First-principles data

Crystal; Case; Method; Length of the breaking Al-Cl bond in the transition state [angstrom]; TS imaginary mode frequency with a frozen slab (absolute value) [cm-1]; ZPE correction to E_a,fwd [eV]
the reaction Al(dmap)Cl* → Al(dmap)* + Cl* on Al-terminated NiAl(100); dmap: 1-dimethylamino-2-propoxide; rev-vdW-DF2; 3.56; 47; -0.01